compound, system, theory, remark, result
SnO2 (P42/mnm) with Mo on 2.08% of the Sn sites (5.7×10²⁰ cm⁻³), "periodic array of neutral dopants, at the undoped r2SCAN lattice", DFT (r2SCAN), "not checked against measurements; dopant states pin the Fermi level, so the carrier count is an estimate", spin-orbit-induced change in the band-filling energy EF − Ec of the undoped host at equivalent rigid-band electron doping 0.000 eV
SnO2 (P42/mnm) with W on 2.08% of the Sn sites (5.7×10²⁰ cm⁻³), "periodic array of neutral dopants, at the undoped r2SCAN lattice", DFT (r2SCAN), not checked against measurements, spin-orbit-induced change in the band-filling energy EF − Ec of the undoped host at equivalent rigid-band electron doping -0.001 eV
F-43m SiGe host with indium incorporated at 3.12% of the silicon lattice positions (7.3×10²⁰ cm⁻³), "ordered alloy, neutral dopants in a periodic supercell, undoped r2SCAN lattice parameters", DFT (r2SCAN), not checked against measurements, Δ(E_VBM − EF) on switching on spin-orbit coupling for the pristine host in the rigid-band approximation (RBA) at the same p-type carrier density 0.055 eV
"SnO2:Nb (P42/mnm, 2.08% of Sn sites, [Nb] = 5.7×10²⁰ cm⁻³)", "periodically doped with neutral impurities, r2SCAN cell parameters from before doping", DFT (r2SCAN), "not checked against measurements; dopant states pin the Fermi level, so the carrier count is an estimate", spin-orbit-induced change in the band-filling energy EF − Ec of the undoped host at equivalent rigid-band electron doping -0.001 eV
F-43m SiGe host with indium incorporated at 3.7% of the germanium lattice positions (8.7×10²⁰ cm⁻³), "ordered alloy, neutral dopants in a periodic supercell, undoped r2SCAN lattice parameters", DFT (r2SCAN), not checked against measurements, Δ(E_VBM − EF) on switching on spin-orbit coupling for the pristine host in the rigid-band approximation (RBA) at the same p-type carrier density 0.055 eV
F-43m GaAs host with zinc incorporated at 3.12% of the gallium lattice positions (6.9×10²⁰ cm⁻³), "periodically doped with neutral impurities, r2SCAN cell parameters from before doping", DFT (r2SCAN), not checked against measurements, Δ(E_VBM − EF) on switching on spin-orbit coupling for the pristine host in the rigid-band approximation (RBA) at the same p-type carrier density 0.097 eV
"F-substituted ZnO (P63mc, O-site dopant fraction 2.78%, dopant concentration 1.2×10²¹ cm⁻³)", "periodically doped with neutral impurities, r2SCAN cell parameters from before doping", DFT (r2SCAN), not checked against measurements, spin-orbit-induced change in the band-filling energy EF − Ec of the undoped host at equivalent rigid-band electron doping 0.001 eV
heavily Si-doped ZnO (P6₃mc) at a doping level of 5.9×10²⁰ cm⁻³ (1.39% of Zn replaced), "periodically doped with neutral impurities, r2SCAN cell parameters from before doping", DFT (r2SCAN), not checked against measurements, spin-orbit-induced change in the band-filling energy EF − Ec of the undoped host at equivalent rigid-band electron doping 0.001 eV
In2O3 (Ia-3) with Sn on 1.56% of the In sites (4.8×10²⁰ cm⁻³), "periodic array of neutral dopants, site beside 6 O, at the undoped r2SCAN lattice, site symmetry -3", DFT (r2SCAN), "not checked against measurements; another form is close in energy, and other methods may prefer it", spin-orbit-induced change in the band-filling energy EF − Ec of the undoped host at equivalent rigid-band electron doping -0.001 eV
ZnO (P63mc) with Mo on 2.78% of the Zn sites (1.2×10²¹ cm⁻³), "periodic array of neutral dopants, at the undoped r2SCAN lattice, site symmetry 3m", DFT (r2SCAN), not checked against measurements, spin-orbit-induced change in the band-filling energy EF − Ec of the undoped host at equivalent rigid-band electron doping 0.000 eV
"Ga-doped Si3Ge (P-4m2, 3.12% of Ge sites substituted, 3.8×10²⁰ cm⁻³)", "ordered alloy, neutral dopants in a periodic supercell, undoped r2SCAN lattice parameters", DFT (r2SCAN), not checked against measurements, Δ(E_VBM − EF) on switching on spin-orbit coupling for the pristine host in the rigid-band approximation (RBA) at the same p-type carrier density 0.036 eV
2H-WS2 (P63/mmc) with Cl on 6.25% of the S sites (2.3×10²¹ cm⁻³), "bulk layered crystal, periodic array of neutral dopants, at the undoped r2SCAN+rVV10 lattice", r2SCAN on r2SCAN+rVV10 geometries, not checked against measurements, spin-orbit-induced change in the band-filling energy EF − Ec of the undoped host at equivalent rigid-band electron doping -0.013 eV